Al(CH3CH(CH2)CH3)3 adsorbed on Al/Ni-terminated NiAl(110) precovered with 7.3 CO per nm², surface cell area 1.64 nm² / rev-vdW-DF2 (remark: it may split as it lands) / net Bader charge of the adsorbate 0.11 e / ΔWF on adsorption 0.02 eV / harmonic ν_max of the adsorbate 3020 cm⁻¹
SiH3(NMe2) adsorbed on amorphous SiO2 with 4.1 OH per nm², adsorbed as the whole molecule, 0.69 per square nanometre / r2SCAN+rVV10 (remark: one small patch, and a learned potential made the glass; the surface is metastable, as it has a lower form) / net Bader charge of the adsorbate 0.11 e / ΔE_vac on adsorption -0.27 eV
CH3C(CH)O adsorbed on Ni(111) / rev-vdW-DF2 / net Bader charge of the adsorbate -0.61 e / change in work function due to adsorption of one adsorbate per 0.85 nm² -0.76 eV / harmonic ν_max of the adsorbate 3056 cm⁻¹
cyclic surface species [C(CH2CH3)CH2CH2CHCH] on the Si termination of CoSi2(111) / rev-vdW-DF2 / net Bader charge of the adsorbate -0.47 e / change in work function due to adsorption of one adsorbate per 1.12 nm² -0.56 eV / harmonic ν_max of the adsorbate 3091 cm⁻¹